DFT results

orthorhombic AgRb2Sb (Cmcm) by HSE06@PBE => calculated smallest direct gap 1.855 eV
orthorhombic HgBaGeSe4 (Ama2), +1.8% shear strain between [001] and [010] by DFT-LDA => calculated energy band gap 1.24 eV [experiment: unstrained HgBaGeSe4 (orthorhombic, Ama2): band gap = 2.49 eV]